{"formula": "Re diffusion along the coincidence interface of Ir(111) with Ti-terminated TiN(111)", "case": "matched at 16:13 surface cells, rotated by 13.9°, TiN strained by 0.8% and 0.8%", "xc": "DFT (r2SCAN)", "remark": "this method missed its lab check; an idealized interface", "energy of the substitutional Re above the most stable state of Re there [eV]": 0.00}